At the DFT (LDA) level, the (0 1 0) surface of ordered Mg$_{0.5}$Cd$_{0.5}$Te (space group C2/m, No. 12) (8.4 Å film) shows a surface energy per unit area of 0.58 J m⁻². According to hybrid DFT (HSE06), the (1 1 0) surface of Sc$_{4}$Zr$_{5}$ (space group I4/mmm, No. 139) (13.5 Å film) (remark: doubtful: it includes the strain energy of another functional's geometry) has a surface energy per unit area of 1.12 J m⁻². According to DFT (LDA), the (1 0 0) surface of ZrIn$_{3}$ (space group I4/mmm, No. 139) (8.4 Å film) (remark: doubtful: it includes the strain energy of another functional's geometry) has a surface energy per unit area of 1.39 J m⁻². According to PBEsol+D3, the (10$\bar{1}$0) surface of LiInSe$_{2}$ (lithium indium diselenide) (space group R$\bar{3}$m, No. 166) (9.0 Å film) has a surface energy per unit area of 1.15 J m⁻². According to DFT-PBEsol, the (0 0 1) surface of FePd$_{3}$Cu (space group Cmcm, No. 63) (5.8 Å film) has a surface energy per unit area of 2.01 J m⁻². At the DFT (LDA) level, the (1 0 0) surface of Np$_{2}$Pt$_{2}$In (space group P4/mbm, No. 127) (3.8 Å film) (remark: not the ground state; doubtful: it includes the strain energy of another functional's geometry) shows a surface energy per unit area of 1.71 J m⁻². At the EAM (force field) level, the (101) surface of AgCu3 (space group P4/nmm) (8.0 Å film) shows a surface energy per unit area of 1.28 J m⁻². At the GAM level, the (10$\bar{1}$0) surface of YNi$_{2}$Ga (space group P6$_{3}$/mmc, No. 194) (10.6 Å film) (remark: doubtful: it includes the strain energy of another functional's geometry) shows a surface energy per unit area of 1.76 J m⁻². According to MACE-MPA-0 (machine-learned potential), the (100) surface of ErGa (space group Cmcm) (4.3 Å film) has a surface energy per unit area of 1.28 J m⁻². At the hybrid DFT (HSE06) level, the (1 0 0) surface of RhAl$_{8}$ (space group I4/mmm, No. 139) (4.2 Å film) (remark: doubtful: it includes the strain energy of another functional's geometry) shows a surface energy per unit area of 1.15 J m⁻². According to DFT-PBEsol, the (1 0 0) surface of Sn$_{2}$SbSe$_{4}$ (space group Fdd2, No. 43) (3.5 Å film) has a surface energy per unit area of 0.31 J m⁻². At the DFT (r2SCAN) level, the (100) surface of SrScPt2Zn (space group I-4m2) (4.2 Å film) shows a surface energy per unit area of 1.12 J m⁻². According to vdW-DF3-opt2, the (110) surface of LaNiGe2 (space group Pnma) (9.0 Å film) (remark: doubtful: it includes the strain energy of another functional's geometry) has a surface energy per unit area of 1.27 J m⁻². At the HISS level, the (1 1 0) surface of Ca$_{2}$Zn$_{3}$Ge (space group Pmc2$_{1}$, No. 26) (3.8 Å film) (remark: doubtful: it includes the strain energy of another functional's geometry) shows a surface energy per unit area of 1.12 J m⁻². According to DFT-PBEsol, the (100) surface of TaNb2Si2 (space group P4/mbm) (6.7 Å film) has a surface energy per unit area of 2.81 J m⁻². According to MACE-MPA-0 (machine-learned potential), the (0 1 0) surface of ordered Hf$_{0.5}$ZrTi$_{0.5}$N (space group Amm2, No. 38) (7.6 Å film) has a surface energy per unit area of 2.03 J m⁻².